Simulation summary

compound	symmetry	case	functional	remark	result
Mn$_5$Li$_3$Na$_4$O$_{12}$	C2/m, #12	-	PBE+U	-	cell parameter a 5.210 Å; unit cell dimension b 9.085 Å; lattice parameter c 10.61 Å; angle between the a and c axes of the conventional cell 101.4 °
MoNbSe$_2$Te$_2$	P$\bar{6}$m2, #187	-	PBE+D3(BJ)	-	volume 22 A^3/atom
Co$_4$Cr$_7$TaAs$_{12}$	Pm, #6	-	DFT-PBE	-	highest spin magnetic moment among all atomic sites 2.440 μB
VHfO$_4$	Cmmm, #65	-	DFT-PBEsol	-	volume 11 A^3/atom
FeCrBr$_6$	-	2D sheet, biaxially strained in plane by -0.8%	DFT-PBE	not the ground state	highest spin magnetic moment among all atomic sites 3.796 μB; strain energy 0.579 meV per atom; mean in-plane 2D stress (positive = tensile) -0.267 N/m
NiTi$_5$BSi$_2$	Amm2, #38	(001) biaxial strain, ε = +2%	DFT-PBE	-	DOS within ~0.2 eV of E$_F$ 0.932 states/eV per atom
WSSe	-	sheet, +2% biaxial strain in its plane	DFT-PBE	-	electron band mass 0.31 m0
Bi$_2$SbS$_3$	P3m1, #156	-	PBE+D3(BJ)	-	DOS within ~0.4 eV of E$_F$ 0.151 states/eV per atom